Task: estimate the DFT (PBEsol) result for a F substitutional on O (4-fold site) in Ba3 Br2 Fe2 O5 [I2_13, no. 199] (1 out of 10) (remark: not the ground state).
Answer: calculated widest gap near the Fermi level 0.214 eV and calculated gap between filled and empty levels 0.000 eV